Computed values

α-lithium orthoborate was studied in HSE06, where its calculated band gap equals 7.33 eV.

Within HSE06, trigonal neodymium dioxymonocyanamide [#164] (remark: 4f levels left out) is found to have a calculated band gap of 4.97 eV.

Within an optimally tuned hybrid with spin-orbit coupling, rhombohedral GaSi2P [#160] is found to have a calculated band gap of 1.50 eV.

Within HSE06, orthorhombic indium tungstate [#60] is found to have a calculated band gap of 6.20 eV.

tetragonal silver magnesium aluminum telluride (AgMg2AlTe4) [#82] was studied in G0W0 with spin-orbit coupling, where its calculated band gap equals 2.84 eV.

rhombohedral barium strontium uranium oxide (Ba2SrUO6) [#148] was studied in HSE06, where its calculated band gap equals 4.21 eV.

Within an optimally tuned hybrid with spin-orbit coupling, orthorhombic lithium arsenate [#31] is found to have a calculated band gap of 8.39 eV.

HgCd3S4 [Pmn21] was studied in HSE06, where its calculated band gap equals 1.72 eV.

Within HSE06, trigonal strontium calcium oxide (SrCa2O3) [#164] is found to have a calculated band gap of 5.01 eV.

Within HSE06, trigonal barium magnesium hydride (Ba2MgH6) [#164] is found to have a calculated band gap of 3.89 eV.

orthorhombic germanium diselenide [#43] was studied in HSE06, where its calculated band gap equals 2.53 eV. In experiments on GeSe2 (amorphous), the optical gap is 2.2 eV (optical absorption).

BiIn3S6 [P21/m] was studied in HSE06, where its calculated band gap equals 2.66 eV.

Within G0W0 with spin-orbit coupling, monoclinic yttrium tungsten nitride (YWN3) [#15] is found to have a calculated band gap of 3.47 eV.

trigonal CdGeTeO6 [#149] was studied in HSE06, where its calculated band gap equals 3.77 eV.

Within HSE06, KNaMg2Si4O10F2 [C2/m] is found to have a calculated band gap of 7.27 eV.

Within HSE06, triclinic CuGeF6 [#2] is found to have a calculated band gap of 4.76 eV.